Computed values

According to r2SCAN meta-GGA, Sc6ZnBi2 (P-62m) has a 3d orbital population per Sc atom (occupied states) of 1.9, a Sc 3d-band center vs. EF (occupied states) of -1.45 eV, a 3d orbital population per Zn atom (occupied states) of 9.9, a Zn 3d-band center vs. EF (occupied states) of -7.06 eV, a 6s orbital population per Bi atom (occupied states) of 1.7 and a Bi 6s-band center vs. EF (occupied states) of -11.72 eV.